| compound | symmetry | system | theory | remark | weakest principal component of the vanadium-51 hyperfine coupling [MHz] | second-strongest principal component of the vanadium-51 hyperfine coupling [MHz] | largest-magnitude principal value of the ⁵¹V hyperfine tensor [MHz] | core-polarization contribution to the isotropic ⁵¹V hyperfine coupling constant [MHz] |
|---|---|---|---|---|---|---|---|---|
| 4H-SiC | P63mc | Cl on C's site next to vanadium (V, which isn't a vacancy) on Si's site, 4H polytype, charge +1, spin 3/2, on the quasi-cubic site of C and the quasi-cubic site of Si, about Cs symmetry, nucleus: V with 4 C at 1.98 to 2.43 Å and 1 Cl at 2.35 Å, part of the defect and with the most spin | hybrid DFT (HSE06) | transition-metal guests' couplings missed their lab check; the orbital term is left out, and may be large | -13.1 | -97.2 | -98.0 | -149 |